DFT results

BeNb₄Si(111) surface [#124]; r2SCAN; surface energy: 2.75 J/m2
Co3NiPt4 [P4/mmm]; r2SCAN; net moment: 1.09 μB/atom
Cr₂GeO₅ [#164]; r2SCAN+U; net moment: 0.00 μB/atom
B₈Cr₃Ti [#160]; r2SCAN; shear modulus: 232 GPa; Young's modulus: 531 GPa
Bi₂S₅Si [#2]; HSE06+D3; energy of formation: -0.52 eV/atom
CoCr₂Sc [#99]; r2SCAN; density: 6.01 g/cm³; energy above competing phases: 51 meV/atom; cohesive energy: 4.03 eV/atom; states at Fermi level: 0.24 per eV per atom
BaMnO₂ [#122]; r2SCAN+U; volume: 16.8 Å³/atom
CFe₂Ti₂(110) surface [#227]; r2SCAN; surface energy: 2.49 J/m2
F₆PdTi(311) surface [#225]; r2SCAN (remark: may be polar); surface energy: 0.62 J/m2
Cu₃GdO₃ [#204]; r2SCAN (remark: the magnetic order is undecided); net moment: 0.50 μB/atom
Mg₃N₃Y [#166]; r2SCAN; energy of formation: -0.94 eV/atom
MgMo₃N₆V [#182]; r2SCAN; volume: 10.1 Å³/atom
ordered Cd₀.₅Zn₀.₅Te [#115]; HSE06; calculated least direct gap: 1.75 eV; calculated band gap with spin-orbit coupling: 1.45 eV
Rb2KZrSeIF4 [I4mm]; r2SCAN; shear modulus: 9 GPa; Young's modulus: 24 GPa
Sb2Te3 [Pnma]; G0W0 from r2SCAN (with r2SCAN's spin-orbit coupling added); calculated least direct gap by G0W0 with spin-orbit coupling: 0.77 eV; calculated excess of the least direct gap over the band gap by G0W0 with spin-orbit coupling: 0.04 eV
F₈MnZr [#5]; r2SCAN+U (remark: the magnetic order is undecided); largest atomic moment: 2.41 μB; magnetisation: 0.27 T; lead of parallel spins over the best other order: 0.0 meV per magnetic atom
Cs2TlMnICl5 [P4/mmm]; r2SCAN+rVV10; shear modulus: 11 GPa; Young's modulus: 30 GPa
Li16CuTi5Nb2Si8O39(O2) [P1]; r2SCAN; shear modulus: 52 GPa; Young's modulus: 132 GPa
Cu2Ta2Se5 [P21/m]; r2SCAN+rVV10; net moment: 0.00 μB/atom
HfFeSi3 [Cmmm]; r2SCAN; largest atomic moment: 0.74 μB; magnetisation: 0.00 T; size of the spin polarisation at Fermi level: 0.00 %; lead of parallel spins over the best other order: -27 meV per magnetic atom
Cr₂O₅ [#59], double counting: following, kelvin: 600; PBEsol+DMFT at 600 K, paramagnetic; gap of the paramagnet by DMFT: 0.0 eV; paramagnet's largest lasting local moment along one axis by DMFT: 0.41 μB; largest instantaneous local moment along one axis by DMFT: 1.73 μB
Ba₄O₁₅Ti₄Y₂ [#146]; r2SCAN; volume: 13.3 Å³/atom
NiPt5In2 [I4/mmm]; r2SCAN; shear modulus: 76 GPa; Young's modulus: 205 GPa
Ge₂In₃ [#164]; r2SCAN; volume: 25.9 Å³/atom